Relaxed structures from a DFT study of an ordered alloy with Ga on 1 of 16 Cu sites in Cu (Fm-3m); neutral Cu15Ga cell of symmetry Im-3m, in tension along [110]

They can include metastable forms, forms that only their symmetry keeps from distorting, and reference structures, such as a clean host or a free molecule. Many lattices were held, and may come from another functional.

The crystal with its guest (Cu15Ga), relaxed in r2SCAN with the lattice free:
{"group": "Im-3m", "cell": {"a": 7.184}, "sites": [["Cu", "6b", 0, 0, 0.5], ["Cu", "24h", 0, 0.2514, 0.2514], ["Ga", "2a", 0, 0, 0]]}

The crystal with its guest (Cu15Ga), relaxed in r2SCAN with its tensile strain held at 1% and its other strains free:
{"group": "Fmmm", "cell": {"a": 7.124, "b": 10.177, "c": 10.262}, "sites": [["Cu", "4b", 0, 0, 0.5], ["Cu", "8c", 0, 0.25, 0.25], ["Cu", "8h", 0, 0.2488, 0.5], ["Cu", "8i", 0, 0, 0.2513], ["Cu", "32p", 0.2486, 0.1257, 0.3743], ["Ga", "4a", 0, 0, 0]]}

The crystal with its guest (Cu15Ga), relaxed in r2SCAN with its tensile strain held at 2.5% and its other strains free:
{"group": "Fmmm", "cell": {"a": 7.027, "b": 10.204, "c": 10.414}, "sites": [["Cu", "4b", 0, 0, 0.5], ["Cu", "8c", 0, 0.25, 0.25], ["Cu", "8h", 0, 0.249, 0.5], ["Cu", "8i", 0, 0, 0.2512], ["Cu", "32p", 0.2485, 0.1257, 0.3742], ["Ga", "4a", 0, 0, 0]]}

The crystal with its guest (Cu15Ga), relaxed in r2SCAN with its tensile strain held at 5% and its other strains free:
{"group": "Fmmm", "cell": {"a": 6.857, "b": 10.258, "c": 10.668}, "sites": [["Cu", "4b", 0, 0, 0.5], ["Cu", "8c", 0, 0.25, 0.25], ["Cu", "8h", 0, 0.2493, 0.5], ["Cu", "8i", 0, 0, 0.251], ["Cu", "32p", 0.2483, 0.1257, 0.3741], ["Ga", "4a", 0, 0, 0]]}

The crystal with its guest (Cu15Ga), relaxed in r2SCAN with its tensile strain held at 7.5% and its other strains free:
{"group": "Fmmm", "cell": {"a": 6.658, "b": 10.341, "c": 10.922}, "sites": [["Cu", "4b", 0, 0, 0.5], ["Cu", "8c", 0, 0.25, 0.25], ["Cu", "8h", 0, 0.2497, 0.5], ["Cu", "8i", 0, 0, 0.2505], ["Cu", "32p", 0.2479, 0.1257, 0.374], ["Ga", "4a", 0, 0, 0]]}

The crystal with its guest (Cu15Ga), relaxed in r2SCAN with its tensile strain held at 6.25% and its other strains free:
{"group": "Fmmm", "cell": {"a": 6.761, "b": 10.296, "c": 10.795}, "sites": [["Cu", "4b", 0, 0, 0.5], ["Cu", "8c", 0, 0.25, 0.25], ["Cu", "8h", 0, 0.2495, 0.5], ["Cu", "8i", 0, 0, 0.2508], ["Cu", "32p", 0.2481, 0.1257, 0.374], ["Ga", "4a", 0, 0, 0]]}

The crystal with its guest (Cu15Ga), relaxed in r2SCAN with its tensile strain held at 10% and its other strains free:
{"group": "Fmmm", "cell": {"a": 6.424, "b": 10.467, "c": 11.176}, "sites": [["Cu", "4b", 0, 0, 0.5], ["Cu", "8c", 0, 0.25, 0.25], ["Cu", "8h", 0, 0.2498, 0], ["Cu", "8i", 0, 0, 0.25], ["Cu", "32p", 0.2473, 0.1257, 0.3739], ["Ga", "4a", 0, 0, 0]]}

The crystal with its guest (Cu15Ga), relaxed in r2SCAN with its tensile strain held at 8.75% and its other strains free:
{"group": "Fmmm", "cell": {"a": 6.546, "b": 10.397, "c": 11.049}, "sites": [["Cu", "4b", 0, 0, 0.5], ["Cu", "8c", 0, 0.25, 0.25], ["Cu", "8h", 0, 0.25, 0.5], ["Cu", "8i", 0, 0, 0.2502], ["Cu", "32p", 0.2476, 0.1257, 0.3739], ["Ga", "4a", 0, 0, 0]]}

The crystal with its guest (Cu15Ga), relaxed in r2SCAN with its tensile strain held at 8.12% and its other strains free:
{"group": "Fmmm", "cell": {"a": 6.602, "b": 10.37, "c": 10.985}, "sites": [["Cu", "4b", 0, 0, 0.5], ["Cu", "8c", 0, 0.25, 0.25], ["Cu", "8h", 0, 0.2499, 0.5], ["Cu", "8i", 0, 0, 0.2504], ["Cu", "32p", 0.2477, 0.1257, 0.374], ["Ga", "4a", 0, 0, 0]]}

The crystal with its guest (Cu15Ga), relaxed in r2SCAN with its tensile strain held at 6.92% and its other strains free:
{"group": "Fmmm", "cell": {"a": 6.706, "b": 10.32, "c": 10.863}, "sites": [["Cu", "4b", 0, 0, 0.5], ["Cu", "8c", 0, 0.25, 0.25], ["Cu", "8h", 0, 0.2497, 0.5], ["Cu", "8i", 0, 0, 0.2506], ["Cu", "32p", 0.248, 0.1257, 0.3739], ["Ga", "4a", 0, 0, 0]]}

The crystal with its guest (Cu15Ga), relaxed in PBEsol with the lattice free:
{"group": "Im-3m", "cell": {"a": 7.163}, "sites": [["Cu", "6b", 0, 0, 0.5], ["Cu", "24h", 0, 0.2514, 0.2514], ["Ga", "2a", 0, 0, 0]]}

The crystal with its guest (Cu15Ga), relaxed in PBEsol with its tensile strain held at 1% and its other strains free:
{"group": "Fmmm", "cell": {"a": 7.105, "b": 10.144, "c": 10.232}, "sites": [["Cu", "4b", 0, 0, 0.5], ["Cu", "8c", 0, 0.25, 0.25], ["Cu", "8h", 0, 0.2487, 0.5], ["Cu", "8i", 0, 0, 0.2514], ["Cu", "32p", 0.2486, 0.1257, 0.3743], ["Ga", "4a", 0, 0, 0]]}

The crystal with its guest (Cu15Ga), relaxed in PBEsol with its tensile strain held at 2.5% and its other strains free:
{"group": "Fmmm", "cell": {"a": 7.012, "b": 10.166, "c": 10.384}, "sites": [["Cu", "4b", 0, 0, 0.5], ["Cu", "8c", 0, 0.25, 0.25], ["Cu", "8h", 0, 0.2489, 0.5], ["Cu", "8i", 0, 0, 0.2513], ["Cu", "32p", 0.2485, 0.1257, 0.3742], ["Ga", "4a", 0, 0, 0]]}

The crystal with its guest (Cu15Ga), relaxed in PBEsol with its tensile strain held at 5% and its other strains free:
{"group": "Fmmm", "cell": {"a": 6.847, "b": 10.214, "c": 10.637}, "sites": [["Cu", "4b", 0, 0, 0.5], ["Cu", "8c", 0, 0.25, 0.25], ["Cu", "8h", 0, 0.2492, 0.5], ["Cu", "8i", 0, 0, 0.2512], ["Cu", "32p", 0.2484, 0.1257, 0.374], ["Ga", "4a", 0, 0, 0]]}

The crystal with its guest (Cu15Ga), relaxed in PBEsol with its tensile strain held at 6.25% and its other strains free:
{"group": "Fmmm", "cell": {"a": 6.762, "b": 10.247, "c": 10.764}, "sites": [["Cu", "4b", 0, 0, 0.5], ["Cu", "8c", 0, 0.25, 0.25], ["Cu", "8h", 0, 0.2493, 0.5], ["Cu", "8i", 0, 0, 0.251], ["Cu", "32p", 0.2482, 0.1257, 0.374], ["Ga", "4a", 0, 0, 0]]}

The crystal with its guest (Cu15Ga), relaxed in PBEsol with its tensile strain held at 10% and its other strains free:
{"group": "Fmmm", "cell": {"a": 6.437, "b": 10.395, "c": 11.144}, "sites": [["Cu", "4b", 0, 0, 0.5], ["Cu", "8c", 0, 0.25, 0.25], ["Cu", "8h", 0, 0.2499, 0.5], ["Cu", "8i", 0, 0, 0.2503], ["Cu", "32p", 0.2476, 0.1257, 0.3739], ["Ga", "4a", 0, 0, 0]]}

The crystal with its guest (Cu15Ga), relaxed in PBEsol with its tensile strain held at 8.75% and its other strains free:
{"group": "Fmmm", "cell": {"a": 6.551, "b": 10.335, "c": 11.017}, "sites": [["Cu", "4b", 0, 0, 0.5], ["Cu", "8c", 0, 0.25, 0.25], ["Cu", "8h", 0, 0.2497, 0.5], ["Cu", "8i", 0, 0, 0.2505], ["Cu", "32p", 0.2479, 0.1257, 0.3739], ["Ga", "4a", 0, 0, 0]]}

The crystal with its guest (Cu15Ga), relaxed in PBEsol with its tensile strain held at 8.12% and its other strains free:
{"group": "Fmmm", "cell": {"a": 6.609, "b": 10.31, "c": 10.953}, "sites": [["Cu", "4b", 0, 0, 0.5], ["Cu", "8c", 0, 0.25, 0.25], ["Cu", "8h", 0, 0.2496, 0.5], ["Cu", "8i", 0, 0, 0.2506], ["Cu", "32p", 0.2479, 0.1257, 0.3739], ["Ga", "4a", 0, 0, 0]]}

The crystal with its guest (Cu15Ga), relaxed in PBEsol with its tensile strain held at 7.5% and its other strains free:
{"group": "Fmmm", "cell": {"a": 6.659, "b": 10.286, "c": 10.89}, "sites": [["Cu", "4b", 0, 0, 0.5], ["Cu", "8c", 0, 0.25, 0.25], ["Cu", "8h", 0, 0.2495, 0.5], ["Cu", "8i", 0, 0, 0.2508], ["Cu", "32p", 0.2481, 0.1257, 0.3739], ["Ga", "4a", 0, 0, 0]]}

The crystal with its guest (Cu15Ga), relaxed in RPBE with the lattice free:
{"group": "Im-3m", "cell": {"a": 7.383}, "sites": [["Cu", "6b", 0, 0, 0.5], ["Cu", "24h", 0, 0.2513, 0.2513], ["Ga", "2a", 0, 0, 0]]}

The crystal with its guest (Cu15Ga), relaxed in RPBE with its tensile strain held at 1% and its other strains free:
{"group": "Fmmm", "cell": {"a": 7.325, "b": 10.45, "c": 10.546}, "sites": [["Cu", "4b", 0, 0, 0.5], ["Cu", "8c", 0, 0.25, 0.25], ["Cu", "8h", 0, 0.2488, 0.5], ["Cu", "8i", 0, 0, 0.2514], ["Cu", "32p", 0.2487, 0.1257, 0.3743], ["Ga", "4a", 0, 0, 0]]}

The crystal with its guest (Cu15Ga), relaxed in RPBE with its tensile strain held at 2.5% and its other strains free:
{"group": "Fmmm", "cell": {"a": 7.234, "b": 10.474, "c": 10.702}, "sites": [["Cu", "4b", 0, 0, 0.5], ["Cu", "8c", 0, 0.25, 0.25], ["Cu", "8h", 0, 0.249, 0.5], ["Cu", "8i", 0, 0, 0.2514], ["Cu", "32p", 0.2486, 0.1256, 0.3742], ["Ga", "4a", 0, 0, 0]]}

The crystal with its guest (Cu15Ga), relaxed in RPBE with its tensile strain held at 5% and its other strains free:
{"group": "Fmmm", "cell": {"a": 7.066, "b": 10.523, "c": 10.963}, "sites": [["Cu", "4b", 0, 0, 0.5], ["Cu", "8c", 0, 0.25, 0.25], ["Cu", "8h", 0, 0.2494, 0.5], ["Cu", "8i", 0, 0, 0.2512], ["Cu", "32p", 0.2484, 0.1256, 0.3741], ["Ga", "4a", 0, 0, 0]]}

The crystal with its guest (Cu15Ga), relaxed in RPBE with its tensile strain held at 10% and its other strains free:
{"group": "Fmmm", "cell": {"a": 6.666, "b": 10.68, "c": 11.486}, "sites": [["Cu", "4b", 0, 0, 0.5], ["Cu", "8c", 0, 0.25, 0.25], ["Cu", "8h", 0, 0.2499, 0], ["Cu", "8i", 0, 0, 0.2506], ["Cu", "32p", 0.2477, 0.1257, 0.3738], ["Ga", "4a", 0, 0, 0]]}

The crystal with its guest (Cu15Ga), relaxed in RPBE with its tensile strain held at 6.25% and its other strains free:
{"group": "Fmmm", "cell": {"a": 6.977, "b": 10.549, "c": 11.094}, "sites": [["Cu", "4b", 0, 0, 0.5], ["Cu", "8c", 0, 0.25, 0.25], ["Cu", "8h", 0, 0.2494, 0.5], ["Cu", "8i", 0, 0, 0.2511], ["Cu", "32p", 0.2483, 0.1256, 0.374], ["Ga", "4a", 0, 0, 0]]}

The crystal with its guest (Cu15Ga), relaxed in RPBE with its tensile strain held at 8.75% and its other strains free:
{"group": "Fmmm", "cell": {"a": 6.783, "b": 10.623, "c": 11.355}, "sites": [["Cu", "4b", 0, 0, 0.5], ["Cu", "8c", 0, 0.25, 0.25], ["Cu", "8h", 0, 0.2497, 0.5], ["Cu", "8i", 0, 0, 0.2508], ["Cu", "32p", 0.248, 0.1257, 0.3739], ["Ga", "4a", 0, 0, 0]]}

The crystal with its guest (Cu15Ga), relaxed in RPBE with its tensile strain held at 7.5% and its other strains free:
{"group": "Fmmm", "cell": {"a": 6.883, "b": 10.584, "c": 11.225}, "sites": [["Cu", "4b", 0, 0, 0.5], ["Cu", "8c", 0, 0.25, 0.25], ["Cu", "8h", 0, 0.2496, 0.5], ["Cu", "8i", 0, 0, 0.251], ["Cu", "32p", 0.2482, 0.1257, 0.374], ["Ga", "4a", 0, 0, 0]]}
